Computed values

Crystal & Space group & Case & Method & Remark & Result \\
\hline
delta′-Ti2N & I41/amd & (101) surface, 14.9 Å film & r2SCAN+rVV10 & doubtful: it includes the strain energy of another functional's geometry & surface formation energy 2.86 J/m2 \\
intermetallic La5Ag2Sn & I4/mcm & Lu substituting for La (12-fold site), 1 in 20 & mTASK & - & mean density of states in a window of roughly ±0.4 eV centred on EF 0.864 states/eV per atom \\
beryllium mercury magnesium telluride Be3HgMg2Te6 & Cm & - & HSE06 hybrid DFT & doubtful & electron effective mass 0.41 m0 \\
In2SnGeTe4 & P2/m & neutral Sn on the Ge site, 32-atom cell & DFT (PBEsol) & - & mean density of states in a window of roughly ±0.4 eV centred on EF 0.414 states/eV per atom \\
scandium platinum selenide Sc6PtSe2 & P-62m & - & HSE12s & - & mean density of states in a window of roughly ±0.2 eV centred on EF 0.828 states/eV per atom \\
rubidium arsenide Rb2As3 & Fmmm & neutral O interstitial defect, 30-atom cell & RS-DDH & - & theoretical largest eigenvalue gap in the neighborhood of the Fermi level 1.011 eV; theoretical HOMO-LUMO gap 1.011 eV \\
rubidium lithium yttrium chloride RbLi2YCl6 & R-3 & neutral Cl self-interstitial, 40-atom cell & DFT (PBEsol) & - & total magnetic moment per cell 1 μB; maximum local spin moment 0.437 μB \\
SiTeS & C2 & - & PET-OMat-S+D3(BJ) (machine-learned potential) & doubtful: the cell and its end members may not have kept one structure & ΔH_mix relative to SiS2 (Ibam) and SiTe2 (Ibam) 40.27 meV/atom \\
Mg2GeSiO6 (010) & P2_1/c & 10.1 Å film & HSE06 hybrid DFT & - & electron affinity 2.83 eV \\
ThAsS (101) & P4/nmm & 10.7 Å film & r2SCAN meta-GGA & - & WF 3.98 eV \\
Y4RuIr2 & R-3m & neutral H interstitial, 28-atom cell, from the pure elements & DFT (PBEsol) & - & E_f -0.71 eV \\
zirconium cobalt silicide ZrCoSi & Pnma & Ge substituting for Si, 12.5% Ge & r2SCAN+SOC & - & mean density of states in a window of roughly ±0.4 eV centred on EF 0.656 states/eV per atom \\